Computed values

aluminum nitride [No. 186], ordered alloy with scandium at a site fraction x = 1/8 on the aluminum sublattice, wurtzite, charge-neutral Al7ScN8 supercell, space group P3m1, (10-10)[-12-10] shear, other stress components relaxed / HSE06 on r2SCAN geometries (remark: not checked against measurements; earlier instabilities weren't tested) / ideal shear strength τ_max (estimated at the strain where the r2SCAN stress peaks) 13.4 GPa
cubic silicon [No. 227], (111)[11-2] shear with a fixed superimposed hydrostatic pressure of 8 GPa, other stresses relaxed to their hydrostatic values, stress and strain in excess of the hydrostatic preload / RPBE (remark: not checked against measurements) / ideal shear strength τ_max (first peak of true stress vs. strain) 6.40 GPa / engineering shear strain at peak shear stress 24.5 %
SiC [P63mc], 4H polytype, in shear on (11-22) along [11-2-3], other stresses relaxed / RPBE (remark: the same calculation in r2SCAN missed its lab check) / ideal shear strength τ_max (first peak of true stress vs. strain) 51.2 GPa
monoclinic gallium oxide [No. 12], β-Ga2O3 structure, b < c < a, β = 104°, (001)[010] shear, other stress components relaxed / RPBE (remark: the same calculation in r2SCAN missed its lab check) / ideal shear strength τ_max (first peak of true stress vs. strain) 1.76 GPa
tetragonal molybdenum disilicide [No. 139], C11b crystal, (110)[1-11] shear loading, hydrostatic confining pressure held at 8 GPa, other stresses relaxed, stress and strain exclude the hydrostatic preload / r²SCAN (remark: not checked against measurements) / ideal shear strength τ_max (first peak of true stress vs. strain) 34.3 GPa / engineering shear strain at peak shear stress 24.5 %
cubic strontium titanate [No. 221], Pm-3m perovskite, shear plane (001), shear direction [100], all other stresses zero / GGA-PBEsol (remark: the same calculation in r2SCAN missed its lab check; in r2SCAN the structure is unstable, or nearly so, even before it's strained; earlier instabilities weren't tested) / ideal shear strength τ_max (first peak of true stress vs. strain) 30.9 GPa
cubic indium phosphide [No. 216], pure shear stress on the (001) plane in the [110] direction / RPBE (remark: the same calculation in r2SCAN missed its lab check) / ideal shear strength τ_max (first peak of true stress vs. strain) 8.19 GPa
cubic gallium arsenide [No. 216], pure shear stress on the (001) plane in the [100] direction / HSE06 on r2SCAN geometries (remark: the same calculation in r2SCAN missed its lab check; a rough estimate, from a coarse k-mesh) / ideal shear strength τ_max (estimated at the strain where the r2SCAN stress peaks) 12.5 GPa
orthorhombic titanium disilicide [No. 70], C54 crystal, b axis shortest and c longest, [100](001) shear loading, all stresses but the applied shear relaxed / GGA-PBEsol (remark: the same calculation in r2SCAN missed its lab check) / ideal shear strength τ_max (first peak of true stress vs. strain) 15.4 GPa